| crystal | space group | system | theory | remark | result |
|---|---|---|---|---|---|
| Nb | Im-3m | free-standing 1.17 nm thick (110) film, 5 atomic layers, with 6.4 N atoms/nm² adsorbed in an ordered layer on the top face | r2SCAN meta-GGA | this method missed its lab check on elements' work functions; magnetic here, unlike the bulk, perhaps spuriously | electron work function W, mean of the top and bottom sides 4.55 eV |
| tetragonal CuAl2 (copper dialuminide) | No. 140 | freestanding 0.8 nm (100) film, 8-layer slab, Al-terminated on both sides, outermost Al–Al interlayer spacing 1.09 Å before relaxation, ordered N adlayer on the top surface at 3.5 atoms/nm² | RPBE on rescaled r2SCAN geometries | this method missed its lab check on elements' work functions; partly reconstructed from the ideal cut | electron work function W, mean of the top and bottom sides 4.22 eV |
| adlayer of NH on Al/Cu-terminated η2-CuAl(001) (axes b < c < a) | - | slab area 1.23 × 10⁻¹⁴ cm² per cell | rev-vdW-DF2 | the surface itself rearranges | work function for an areal density of 8.1 adsorbates per nm² 3.06 eV; average net Bader charge on each adsorbate at 8.1 nm^-2 -1.51 e; work function for an areal density of 9.7 adsorbates per nm² 3.02 eV; average net Bader charge on each adsorbate at 9.7 nm^-2 -1.49 e |
| Pd(111) surface carrying 3.8 adsorbed bromine atoms per nm², with no termination before adsorption | - | periodic surface cell, 0.79 nm² in area | r2SCAN+rVV10 | its electronic state is in doubt; r2SCAN+rVV10's magnetism here may be an artefact; this method missed its lab check on level shifts | φ 5.29 eV; Φ(modified) − Φ(unmodified) 0.04 eV |
| Ta2N | P-3m1 | free-standing 0.62 nm diameter [10-10] nanowire, 12 atoms per repeat, as Ta8N4 | PBEsol on rescaled r2SCAN geometries | this method missed its lab check on elements' work functions | electron work function 3.83 eV |
| O-covered ZrN(100) at a coverage of 28.6 O atoms/nm², starting from the clean surface | - | periodic surface cell, 0.84 nm² in area | rev-vdW-DF2//r2SCAN+rVV10 | a rebuilt layer, which a real surface needn't reach; the slab may be too thin | φ 5.12 eV; Φ(modified) − Φ(unmodified) 2.40 eV |
| cubic Nb3Al (triniobium aluminide) | No. 223 | freestanding 0.98 nm (100) film, slab of 7 atomic layers ending in aluminum/niobium planes on both sides | RPBE on rescaled r2SCAN geometries | this method missed its lab check on elements' work functions | electron work function 4.09 eV |
| OH(ads) on RuAl(110), mixed Al–Ru termination | - | slab area 1.01 × 10⁻¹⁴ cm² per cell | rev-vdW-DF2 | - | work function for an areal density of 1.0 adsorbates per nm² 4.50 eV; average net Bader charge on each adsorbate at 1.0 nm^-2 -0.85 e; work function for an areal density of 3.9 adsorbates per nm² 3.40 eV; average net Bader charge on each adsorbate at 3.9 nm^-2 -0.86 e; work function for an areal density of 5.9 adsorbates per nm² 2.79 eV; average net Bader charge on each adsorbate at 5.9 nm^-2 -0.87 e |
| initially bare CoSi2(111), ending in a Si-Co-Si trilayer, after adsorbing 0.9 Cl per nm² | - | 1.10 nm² cell | r2SCAN+rVV10 | - | φ 5.22 eV; Φ(modified) − Φ(unmodified) -0.11 eV |
| NbP | I41md | free-standing 0.66 nm thick (112) film, 6 atomic layers, unlike faces with the top one Nb-terminated, with 3.4 O atoms/nm² adsorbed in an ordered layer on the top face | r2SCAN meta-GGA | this method missed its lab check on elements' work functions | electron work function W, mean of the top and bottom sides 4.62 eV |
| adlayer of CH3O on the Al termination of NiAl(100) | - | slab area 1.0 × 10⁻¹⁴ cm² per cell | rev-vdW-DF2 | - | work function for an areal density of 10.0 adsorbates per nm² 2.65 eV; average net Bader charge on each adsorbate at 10.0 nm^-2 -0.89 e; work function for an areal density of 11.0 adsorbates per nm² 2.40 eV; average net Bader charge on each adsorbate at 11.0 nm^-2 -0.89 e; work function for an areal density of 12.1 adsorbates per nm² 2.15 eV; average net Bader charge on each adsorbate at 12.1 nm^-2 -0.90 e |
| tetragonal Ta2Si (ditantalum silicide) | No. 140 | freestanding 1.16 nm (110) film, 11 atomic layers thick, Ta surface and Si subsurface layers on each side, 0.75 Å apart before relaxation | PBEsol on rescaled r2SCAN geometries | this method missed its lab check on elements' work functions | electron work function 4.05 eV |
| cubic Pt (platinum) | No. 225 | freestanding 0.68 nm (111) film, 3 atomic layers thick, top surface covered by an ordered fluorine overlayer at 7.5 atoms nm⁻² | RPBE on rescaled PBEsol geometries | this method missed its lab check on elements' work functions | electron work function W, mean of the top and bottom sides 6.21 eV |
| C54-type TiSi2(001), clean and reconstructed, after O adsorption at 11.5 nm⁻² | - | periodic surface cell, 1.57 nm² in area | rev-vdW-DF2//r2SCAN+rVV10 | a rebuilt layer, which a real surface needn't reach; r2SCAN+rVV10's magnetism here may be an artefact | φ 4.67 eV; Φ(modified) − Φ(unmodified) 0.08 eV |
| hexagonal TaSi2 (tantalum disilicide) | No. 180 | unsupported nanowire of diameter 0.58 nm with its axis along [10-10], made, Ta5Si10 per period, 15 atoms in total | RPBE on rescaled r2SCAN geometries | this method missed its lab check on elements' work functions; partly reconstructed from the ideal cut | electron work function 4.23 eV |
| tetragonal W2N (ditungsten nitride) | No. 141 | unsupported nanowire of diameter 0.48 nm with its axis along [110], made, W6N3 per period, 9 atoms in total | PBEsol on rescaled r2SCAN geometries | this method missed its lab check on elements' work functions; partly reconstructed from the ideal cut | electron work function 3.94 eV |
| Ni2Al3 | P-3m1 | free-standing 1.4 nm thick (11-20) film, 7 atomic layers | PBEsol on rescaled r2SCAN geometries | this method missed its lab check on elements' work functions | electron work function 4.79 eV |
| Au | Fm-3m | free-standing 2.05 nm diameter [110] nanowire, 55 atoms per repeat | PBEsol on rescaled r2SCAN geometries | this method missed its lab check on elements' work functions | electron work function 5.20 eV |
| cubic OsSi (osmium monosilicide) | No. 221 | freestanding 2.97 nm (111) film, 35 atomic planes, top and bottom surfaces terminated by silicon | PBEsol on rescaled r2SCAN geometries | this method missed its lab check on elements' work functions | electron work function 5.03 eV |
| cubic TaC (tantalum carbide) | No. 225 | freestanding 0.47 nm (110) film, 3-atomic-layer-thick film | r2SCAN meta-GGA | this method missed its lab check on elements' work functions; magnetic here, unlike the bulk, perhaps spuriously | electron work function 4.37 eV |
| hexagonal Re (rhenium) | No. 194 | freestanding 1.19 nm (10-10) film, 10 atomic layers thick, outermost Re layer on each side 0.80 Å from the subsurface layer before relaxation | PBEsol on rescaled r2SCAN geometries | this method missed its lab check on elements' work functions | electron work function 4.80 eV |
| an adlayer of atomic Ni on Ni/Si-terminated NiSi(010) (axes b < a < c) | - | 1.16 nm² cell | rev-vdW-DF2 | the surface itself rearranges; at best metastable in rev-vdW-DF2; lies above a mixture of thinner and denser layers in rev-vdW-DF2; may be far too high, as forms that rebuild the surface were set aside | work function for an areal density of 20.8 adsorbates per nm² 4.91 eV; average net Bader charge on each adsorbate at 20.8 nm^-2 -0.15 e |
| hexagonal MoP (molybdenum phosphide) | No. 187 | freestanding 1.13 nm (11-20) film, 7 atomic layers thick, top surface covered by an ordered hydrogen overlayer at 5.6 atoms nm⁻² | r2SCAN meta-GGA | this method missed its lab check on elements' work functions; magnetic here, unlike the bulk, perhaps spuriously | electron work function W, mean of the top and bottom sides 4.71 eV |
| initially bare Ir(111), after adsorbing 11.8 H per nm² | - | 0.76 nm² cell | r2SCAN+rVV10 | this method missed its lab check on level shifts | φ 5.56 eV; Φ(modified) − Φ(unmodified) -0.09 eV |